Crystal	Symmetry	Theory	Result
Li2MgBr4	Cmmm, No. 65	r²SCAN	shear modulus 14.3 GPa; Young's modulus 35.3 GPa; Poisson ratio 0.24; density 3.58 g/cm³; hydrostatic bulk modulus 22.1 GPa; universal anisotropy index 0.34
HfZr3Ru4	Pmmm	r²SCAN	mean interband ε2 from 800 to 2500 nm 29
ScAsTe	P4/nmm	r²SCAN	permittivity at 633 nm (ε1) 7.9; permittivity at 633 nm (ε2) 14
C22H32N2O11	P1	r²SCAN+rVV10	elastic constant (C11) 31.1 GPa; elastic constant (C12) 14.3 GPa; elastic constant (C13) 9.9 GPa; elastic constant (C22) 16.0 GPa; elastic constant (C23) 9.2 GPa; elastic constant (C33) 23.7 GPa
Y3GaO	Cmcm, No. 63	r²SCAN	plasma frequency 2.78 eV; rms Fermi velocity 3.54 ×10⁵ m/s; resistivity times mean free path 24.8 ×10⁻¹⁶ Ω m²; lowest plasma frequency 0.72 eV; highest plasma frequency 4.38 eV; resistivity times mean free path along best axis 10.6 ×10⁻¹⁶ Ω m²
Sr2SnSbSe5	Cmc21, No. 36	r²SCAN+rVV10	field gradient Vzz (Sn) -8.90 ×10²¹ V/m²; field gradient's asymmetry (Sn) 0.71; field gradient Vzz (Sb) 14.0 ×10²¹ V/m²; field gradient's asymmetry (Sb) 0.49; quadrupole coupling size (Sb) 184 MHz; highest NQR line (Sb) 52.9 MHz
Fe3Ni	P4/mmm, No. 123	r²SCAN	mean Bader charge (Fe) 0.14 e; mean Bader charge (Ni) -0.43 e
ScIr5P	P4/mmm, No. 123	r²SCAN	nearest neighbours (Ir–P) 2.40 Å; nearest neighbours (Ir–Ir) 2.75 Å; nearest neighbours (Sc–Ir) 2.78 Å
Ba6ZnGa2	Immm, No. 71	r²SCAN	magnetisation 0.006 T; spin polarisation at Fermi level -6 %
Fr2CoCrS4	Fddd, No. 70	r²SCAN+rVV10	sizes of spin moments (with spin-orbit coupling, Co) 2.15 μB; sizes of spin moments (with spin-orbit coupling, Cr) 1.69 μB; net spin moment (with spin-orbit coupling) 1.00 μB per formula unit
Cs2Au3Tl	Pmma, No. 51	r²SCAN	nearest neighbours (Au–Tl) 2.81 Å; nearest neighbours (Au–Au) 2.84 Å; nearest neighbours (Cs–Au) 3.60 Å
K3La2PmTe6	C2/m, No. 12	r²SCAN+rVV10 shifted to the HSE06 gap	refractive index at long wavelengths 2.46; electronic permittivity 6.06; refractive index at 589 nm 2.76; birefringence at long wavelengths 0.164; birefringence at 589 nm 0.283; onset of direct absorption at 1 per μm 2.72 eV